DFT results

α-cristobalite SiO2(101) with a single-silanol surface concentration of 4.9 × 10¹⁴ cm⁻², reaction O-SiH2(NEt2)* + NH2 → O-SiH2(NEtCHMe)* + NH3 (hydrogen abstraction by a radical; following O-H* + SiH2(NEt2)2 → O-SiH2(NEt2)* + HNEt2; the grafted Si is bonded to one O of the surface), 1.63 nm² cell | r2SCAN+rVV10 (remark: charges from the smooth valence density) | Bader charge of the reacting C atom at the transition state: 0.24 e | Bader charge of the reacting H atom at the transition state: 0.19 e | Bader charge of the reacting N atom at the transition state: -0.97 e
Cu (111), bare, reaction CoCp2 → C10H9Co* + H* (by C-H scission; CoCp2 = bis(cyclopentadienyl)cobalt) at a full inhibitor layer of acetic acid (bound by AcOH → C2H3O2* + ½ H2; 6.7 per nm²), less one molecule per cell,, 1.48 nm² cell | r2SCAN+rVV10 (remark: the inhibitors move aside, over an unknown barrier) | Bader charge of the reacting C atom at the transition state: -0.23 e | Bader charge of the reacting H atom at the transition state: -0.02 e
Ru (0001), bare, reaction Ru(EtCp)2 → C14H17Ru* + H* (by C-H scission; Ru(EtCp)2 = bis(ethylcyclopentadienyl)ruthenium), 1.01 nm² cell | r2SCAN+rVV10 (remark: crowded by its periodic images) | Bader charge of the reacting C atom at the transition state: -0.30 e | Bader charge of the reacting H atom at the transition state: -0.05 e
4H-SiC(000-1) that is otherwise covered with H, reaction H2(g) + Cl* → H* + HCl(g) (exchange with a surface group; the two bonds swap partners) at a surface C atom, a neighbouring C bears H, 0.98 nm² cell | r2SCAN+rVV10 | Bader charge of the reacting C atom at the transition state: -2.01 e | Bader charge of the reacting Cl atom at the transition state: -0.67 e
bare W(110), reaction Hf(NMe2)4 → C8H23HfN4* + H* (by C-H scission; Hf(NMe2)4 = tetrakis(dimethylamido)hafnium) at a full inhibitor layer of thiophene (bound by thiophene → C4H4S*; 2.7 per nm²), 1.48 nm² cell | r2SCAN+rVV10 | Bader charge of the reacting C atom at the transition state: 0.54 e | Bader charge of the reacting H atom at the transition state: -0.28 e
bare TiN(100), reaction Mo(cht)(CO)3 → C10H7MoO3* + H* (by C-H scission, on the surface's metal atoms; Mo(cht)(CO)3 = tricarbonyl(cycloheptatriene)molybdenum) at a full inhibitor layer of butanal (bound by butanal → C4H7O* + ½ H2; 5.6 per nm²), 1.78 nm² cell | r2SCAN+rVV10 | Bader charge of the reacting C atom at the transition state: -0.01 e | Bader charge of the reacting H atom at the transition state: -0.35 e
bare Mo(110), reaction Ru(EtCp)2 → C14H17Ru* + H* (by C-H scission; Ru(EtCp)2 = bis(ethylcyclopentadienyl)ruthenium) at a full inhibitor layer of acetylacetone (enol) (bound by Hacac → C5H7O2* + ½ H2; 3.3 per nm²), 1.54 nm² cell | r2SCAN+rVV10 | Bader charge of the reacting C atom at the transition state: -0.19 e | Bader charge of the reacting H atom at the transition state: -0.17 e